{"formula": "Sr₂CrWO₆ double perovskite", "sg": "I4/m, No. 87", "xc": "DFT (r2SCAN)", "rigidity modulus [GPa]": 96, "elastic modulus [GPa]": 246}
{"formula": "Cu₅AuGe₅BO₁₈", "sg": "P1, No. 1", "xc": "r²SCAN+U", "atomic volume [Å³/atom]": 16.4}